Computed values

With r²SCAN molecular dynamics, we obtain for the recoil ejection of Si(OH) from the surface of α-cristobalite SiO2(101) with 4.9 single silanols per nm² (T = 0 K, supercell area 1.63 nm², outward normal recoil of the whole Si(OH) species, with its Si atom 1.59 Å deeper than the topmost atom and 3 Si–O bonds to the surface) (remark: not checked against measurements) an estimated outward kinetic energy of the ejected Si(OH) after a recoil of 25.19 eV of 1.18 eV, an estimated outward kinetic energy of the ejected Si(OH) after a recoil of 26.28 eV of 4.16 eV and an estimated outward kinetic energy of the ejected Si(OH) after a recoil of 28.6 eV of 7.42 eV.